Computed values

## metathesis reaction TiHI₃ + AlH₃ → TiH₂I₂ + AlH₂I in the gas phase
PBE0-D3(BJ)//ωB97X-D3(BJ) results
remark: not checked against measurements
reaction enthalpy ΔHr (298 K): 40.9 kJ mol⁻¹

## addition Nb((CH₃)₃CN)(N(CH₃)₂)3(g) + HI(g) → Nb((CH₃)₃CNH)(N(CH₃)₂)3I(g)
ωB97M-V//ωB97X-D3(BJ) results
remark: not checked against measurements
reaction enthalpy ΔHr (298 K): -124.6 kJ mol⁻¹
Gibbs free energy change for the reaction at 100 °C and 1 bar: -68.3 kJ mol⁻¹
Gibbs free energy change for the reaction at 200 °C and 1 bar: -53.1 kJ mol⁻¹
Gibbs free energy change for the reaction at 300 °C and 1 bar: -37.9 kJ mol⁻¹
Gibbs free energy change for the reaction at 400 °C and 1 bar: -22.9 kJ mol⁻¹

## gas-phase abstraction Sc(Me-amd)3 + CH3 → Sc(CH3NC(CH2)NCH3)(Me-amd)2 + CH4, Me-amd: N,N'-dimethylacetamidinate
PBE0-D3(BJ)//ωB97X-D3(BJ) results
remark: the same calculation in ωB97M-V missed its lab check on transition metals' reaction enthalpies
reaction enthalpy ΔHr (298 K): -37.0 kJ mol⁻¹

## Ti(OH)₃Br + H₂O → Ti(OH)₄ + HBr (gas-phase protonolysis)
CCSD(T)//ωB97X-D3(BJ) results
remark: the same calculation in ωB97M-V missed its lab check on transition metals' reaction enthalpies
reaction enthalpy ΔHr (298 K): 34.9 kJ mol⁻¹

## BBr₂OCH₃ + CH₃OH → BBr(OCH₃)₂ + HBr (gas-phase protonolysis)
PBE0-D3(BJ)//ωB97X-D3(BJ) results
reaction enthalpy ΔHr (298 K): -60.8 kJ mol⁻¹

## protonolysis reaction WF₆ + CH₃C(O)OH → W(CH₃C(O)O)F₅ + HF in the gas phase
PW6B95-D3(BJ)//ωB97X-D3(BJ) results
remark: the same calculation in ωB97M-V missed its lab check on transition metals' reaction enthalpies
reaction enthalpy ΔHr (298 K): 34.7 kJ mol⁻¹

## the gas-phase protolysis SiF(OH)3 + H2O → Si(OH)4 + HF
ωB97M-V//ωB97X-D3(BJ) results
reaction enthalpy ΔHr (298 K): 38.5 kJ mol⁻¹
Gibbs free energy change for the reaction at 100 °C and 1 bar: 46.6 kJ mol⁻¹
Gibbs free energy change for the reaction at 200 °C and 1 bar: 48.6 kJ mol⁻¹
Gibbs free energy change for the reaction at 300 °C and 1 bar: 50.5 kJ mol⁻¹
Gibbs free energy change for the reaction at 400 °C and 1 bar: 52.2 kJ mol⁻¹

## the gas-phase abstraction Sn(N(CH3)2)4 + OH → Sn(CH3NCH2)(N(CH3)2)3 + H2O
PBE0-D3(BJ)//ωB97X-D3(BJ) results
reaction enthalpy ΔHr (298 K): -116.3 kJ mol⁻¹